Calculated properties

- bare Ge(100) in the p(2×2) buckled-dimer reconstruction, surface Ge atom (bonded to 3 Ge, and to Si of the adsorbate; 0.5 Å below the adsorbate-free surface's top heavy atom) beside reacted Si2Cl6 (split into Cl5Si2 (on Ge) and Cl (on Ge)), surface coverage 0.78 nm⁻²: r²SCAN ΔSCF on r²SCAN+rVV10 geometries (remark: its lab check passed, but had no case like this; a 3p hole stands in for the 3d one; other products may be lower) Ge 3d5/2 core ionization energy (relative to the vacuum level of the surface with no adsorbate, calibrated using one experimental peak) 33.95 eV, Ge 3d5/2 core-level shift with respect to the substrate line 0.15 eV, Ge 3d5/2 BE shift from the substrate line (initial-state part only) 0.07 eV, final-state relaxation term in BE(Ge 3d5/2) − BE(substrate Ge 3d5/2) 0.08 eV